Formula	System	Functional	Remark	Result
low-density a-InGaZnO4 (ρ = 4.75 g/cm³)	In atom (neighbours O at 2.05, 2.15 and 2.18 Å; nearest metal Zn at 2.98 Å; 2.11 Å from the defect) with the most spin in its sphere at an O vacancy holding one H (charge 0; as H on metal; the missing O was bonded to 2 In and 1 Zn; nearest metals In at 2.1 Å, Zn at 2.5 Å, In at 2.5 Å, Zn at 2.6 Å and Zn at 3.7 Å)	HSE06 on r²SCAN geometries	not checked against measurements; a learned potential made the glass; this method's Ga and In couplings were 30 to 70% too small in two measured radicals; the isotropic part lacks core polarization; this form is never the stable one in HSE06	¹¹⁵In isotropic hyperfine coupling constant 7642 MHz; ¹¹⁵In HFCC (smallest-magnitude principal component) 7541 MHz; intermediate-magnitude principal value of the ¹¹⁵In hyperfine tensor 7543 MHz; ¹¹⁵In hyperfine coupling tensor principal component (largest in magnitude) 7843 MHz
wurtzite-type AlN(0001) layer contacted on both sides by grounded RhAl(110) electrodes	8 cation planes thick, CsCl-type RhAl strained to fit the film, abrupt single-domain model, polarized from bottom to top, with one N vacancy in the outermost layer at the top interface, one per 83 Å², neutral cell	r²SCAN+rVV10	not checked against measurements; the electrode is strained by up to 6.4%	distance from the vacancy to the nearest Rh atom after relaxation 2.74 Å; distance from the vacancy to the nearest N atom after relaxation 2.99 Å; distance from the vacancy to the nearest Al atom after relaxation 1.67 Å
intermediate of the gas-phase ligand exchange Ni(CH2CHCH2)Cp + SiH2I2 → NiCpI + SiH2ICH2CHCH2	S = 0, its only reacting bonds being the original Ni–C and the newly formed Ni–I	ωB97X-D3(BJ)	-	entropy with respect to the infinitely separated reactants (298 K, 1 bar) -175.7 J/(mol K); r(Ni–Si) for the extra bond linking the two reactants 2.21 Å; Mayer bond order of the extra nickel–silicon bond connecting the two reactant fragments 0.68; sum of Hirshfeld charges on the atoms of the first reactant 0.17 e
amorphous SiO2 with a surface OH concentration of 4.1 × 10¹⁴ cm⁻²	etch step (*O)2Si(OH)2 + HF(g) + H2O(g) → (*O)SiF(OH)2 + *OH + H2O(g) (HF breaking the Si-O back bond, with H2O as the proton's relay), site with one Si atom initially bonded to four O atoms (1.60, 1.63, 1.64, 1.64 Å), 1.45 nm² surface cell	r²SCAN+rVV10	this method missed its lab check on barriers; a better way to the gas may need less; one patch of a glass that a learned potential made; one site of one small amorphous model; the surface is metastable, as it has a lower form	highest overall barrier between any state and a later state, with the desorption step counted 0.83 eV
uncovered (111) face of iridium	band of the bend of CH bonded to two C, Ir and Ru (mixed with the C-C stretch of CH bonded to two C and Ru; wag of CH2 bonded to C and Ir; the highest in wavenumber of 3 such; one mode per cell) at the reacting site after the step Ru(EtCp)2 → C14H17Ru* + H* (Ru(EtCp)2 dissociates at a C-H bond of an ethyl's CH3), computational cell 1.0 nm² in area	r²SCAN+rVV10	not checked against measurements; the product may have lower forms	infrared intensity per cell for polarization perpendicular to the surface 1.1 km/mol
a-InGaO (In:Ga = 1:5)	In atom (bonded to 6 O; 2.81 Å from the defect) at interstitial H (charge -1; as H on metal; nearest metals Ga at 1.7 Å, In at 1.8 Å, Ga at 2.3 Å, In at 2.8 Å and Ga at 3.6 Å)	LAK on r²SCAN geometries	such values missed their lab check, which had only other elements; a learned potential made the glass; usually not the lowest form at this charge	quadrupole coupling constant C_Q of ¹¹⁵In 236 MHz
HfS2 in space group P-3m1 doped to 3.1×10²⁰ cm⁻³ with As on the S sublattice (1.04% of sites)	layered bulk, neutral dopants in a periodic supercell, undoped r2SCAN+rVV10 lattice parameters, without SOC	LAK on r²SCAN+rVV10 geometries	not checked against measurements	ΔE_CBM (doped minus undoped, host cores aligned) 0.007 eV; conduction-band-edge spectral weight after doping 99 %; fraction of the conduction band edge state on arsenic 0.1 %; Ec(minority spin) − Ec(majority spin) 0.004 eV
rearranged form of bare C54-TiSi2(001), after adsorbing 15.3 O per nm²	removal of one surface atom as TiO2(g), 1.57 nm² cell	r²SCAN+rVV10	not checked against measurements; a rebuilt layer, which a real surface needn't reach; an upper bound	removal energy of the most easily removed site found, with surface species providing any ligands 8.67 eV